Simulation summary

the Ta-Cu-Al compound Ta₃Cu₂Al₄ (C2/m) was studied in r2SCAN meta-GGA, where its avg. NN distance at the Ta site (14 neighbors) equals 2.862 Å.
S (C2/c) (+4.5% shear strain between [010] and [001]) was studied in HSE06+D3, where its computed min. direct gap equals 3.153 eV, its orientationally averaged effective hole mass (harmonic average) equals 0.600 m0, its energy difference ΔE with respect to the unstrained lattice equals 0.887 meV/atom and its τ equals 0.232 GPa.
Within HSE06 hybrid DFT, In₂AlGaP₂As₂ (P1) is found to have a computed VBM–CBM gap of 1.39 eV.
the Mn-Fe-Pt-Co compound Mn₂Fe₃Pt₂Co (Pmm2) was studied in DFT (PBEsol), where its ΔE_f equals -0.01 eV per atom.
Within WC, the Ti-Rh-Co-Zn compound TiRhCoZn (F4̄3m) is found to have a computed VBM–CBM gap of 0.00 eV.
In₄P₂BiSb (Pmm2) was studied in AM05, where its ΔE_f equals -0.05 eV per atom.
the Co-Rh-Al compound CoRhAl (F4̄3m) was studied in r2SCAN meta-GGA, where its total magnetic moment per atom equals 0.79 Bohr magnetons per atom.
C15 ZrCo2 (Fd-3m) was studied in DFT (PBEsol), where its density of states within about 0.2 eV of the Fermi energy equals 1.238 states/eV per atom, its arithmetic mean of the Voigt and Reuss shear moduli equals 96.99 GPa, its VRH-averaged elastic modulus E equals 251.6 GPa, its elastic stiffness coefficient c11 equals 310.3 GPa, its elastic stiffness coefficient c12 equals 154.8 GPa and its elastic stiffness coefficient c44 equals 112.5 GPa. In experiments on it, the C11 is 233 GPa.
chalcopyrite MgGeAs₂ (ε_biax = +1.2% in the (100) plane) was studied in DFT-LDA, where its computed min. direct gap equals 0.560 eV.
RuAgF₆ (ruthenium silver fluoride) (P3̄1c) was studied in HSE06 hybrid DFT, where its V/N equals 17.5 Å^3/atom.
C4HN5 (P21/c) (+2.4% biaxial strain in the (010) plane, other dimensions held) was studied in r2SCAN+rVV10 (remark: doubtful), where its orientationally averaged effective hole mass (harmonic average) equals 6.595 m0.
KLaSn₂O₆ (potassium lanthanum tin oxide) (P4/mmm) (uniaxially strained by +2.4% along [100]) was studied in DFT (PBEsol), where its V/N equals 13.6 Å^3/atom.
Ba₂SbAsO₆ (Cm) was studied in r2SCAN meta-GGA, where its ΔE_f equals -2.24 eV per atom.
the Y-Ni-In compound YNiIn (P6̄2m) was studied in PET-OMat-S (machine-learned potential), where its ΔE_f equals -0.52 eV per atom.
Ti₃Si (titanium silicide) (Fm3̄m) was studied in HSE06 hybrid DFT, where its density of states within about 0.2 eV of the Fermi energy equals 0.313 states/eV per atom, its near-E_F spin polarization equals -36.17 % and its max. atomic spin moment m_s equals 1.504 μB.
Na₂BiFeO₄ (sodium bismuth iron oxide) (P2/m) was studied in CAM-B3LYP, where its total magnetic moment per atom equals 0.00 Bohr magnetons per atom.
Within DFT-LDA, W₃Se₂Te₄ (P3m1) (uniaxially strained by +0.8% along [11̄00]) is found to have a computed min. direct gap of 0.304 eV.
ZrNb₂WC₄ (zirconium niobium tungsten carbide) (R3m) was studied in DFT (PBEsol), where its ΔE_f equals -0.55 eV per atom.
Sn₃Bi₂Se₃Te₃ (C2/m) (+3% biaxial (010) strain at constant perpendicular cell length) was studied in HSE06 hybrid DFT, where its computed VBM–CBM gap equals 0.00 eV.
In₃TiSn₂N₂ (indium titanium tin nitride) (P3m1) was studied in DFT (PBEsol), where its V/N equals 19.1 Å^3/atom.
Within LAK, AgC₂N₃ (Cmcm) (remark: doubtful) is found to have an orientationally averaged effective hole mass (harmonic average) of 1.118 m0.
BaCuSeO₆ (P312) (keeping the BaCuTeO₆ lattice) was studied in revTPSS, where its density of states within about 0.2 eV of the Fermi energy equals 0.553 states/eV per atom.
Within SevenNet-0+D3(BJ) (machine-learned potential), ordered Cd₀.₂₅Zn₀.₇₅O (R3̄m) (+2% biaxial (0001) strain at constant perpendicular cell length) is found to have an energy difference ΔE with respect to the unstrained lattice of 10.24 meV/atom and a half-trace of the in-plane stress tensor (compression negative) of 7.365 GPa.
Within DFT (PBEsol), NaAu₃ZrSe₂S₂ (Cmm2) (keeping the NaAg₃ZrSe₂S₂ lattice) is found to have a median optical transition energy of 3.177 eV.